Simulation summary

At the r²SCAN+U level, K2Co(SeO4)2·6H2O [P21/c] shows an incompressibility of 27 GPa.
According to r2SCAN, LaRhAs2 [Cmcm] has a reflectance at 450 nm of 45 %, a reflectance at 550 nm of 47 %, a reflectance at 633 nm of 47 % and a reflectance at 650 nm of 47 %.
According to r2SCAN, cubic InAg₄Ca [F4̄3m] has an average volume per atom of 20.4 Å³ per atom.
According to r²SCAN+rVV10 shifted to the HSE06 gap, monoclinic Tl₅I₂Br₃ [C2/m] has a long-wavelength refractive index of 2.29, an electronic contribution to the dielectric constant of 5.22, an optical constant n at 589 nm of 2.44, an optical anisotropy Δn in the long-wavelength limit of 0.036, a Δn at 589 nm of 0.046 and a lowest photon energy with direct absorption coefficient α_dir ≥ 1 μm⁻¹ of 2.73 eV.